Compound; Symmetry; Method; Peak figure of merit with electrons at 600 K for the lattice scaled from 300 K
MgB4; No. 62; derived from AMSET without the carriers' screening of phonons (r²SCAN's bands fitted to HSE06's, with spin-orbit coupling), and from the phonons' Boltzmann equation (r²SCAN); 0.22
Rb2Zn5As4; Cmcm; derived from AMSET without the carriers' screening of phonons (r²SCAN's bands fitted to HSE06's, with spin-orbit coupling), and from the phonons' Boltzmann equation (r²SCAN+rVV10); 0.466
chalcopyrite InAgS2; -; derived from AMSET without the carriers' screening of phonons (r²SCAN's bands fitted to HSE06's, with spin-orbit coupling), and from the phonons' Boltzmann equation (r²SCAN); 0.453
CdCu2SiTe2S2; No. 42; derived from AMSET without the carriers' screening of phonons (r²SCAN's bands fitted to HSE06's, with spin-orbit coupling), and from the phonons' Boltzmann equation (r²SCAN+rVV10); 0.406